Computed values

Crystal; Symmetry; Case; Method; Remark; Result
LaHfCoAu; Amm2; -; GGA-PBEsol; doubtful; "lattice constant c 9.919 Å; average nearest-neighbor distance ⟨d_NN⟩ 2.561 Å"
ZnP2O6; Cc; -; HSEsol; -; calculated energy gap 6.79 eV
gamma-Y2Si2O7; P21/c; -2.25% biaxial strain parallel to (001), zero out-of-plane strain; GGA-PBEsol; -; "average nearest-neighbor distance ⟨d_NN⟩ 1.726 Å; minimum distance from O to its nearest neighbors 1.616 Å; maximum first-shell bond length around oxygen 1.634 Å"
Mg4ZrSiO8; C2/m; -; SevenNet-l3i5 (machine-learned potential); -; heat of formation -2.74 eV/atom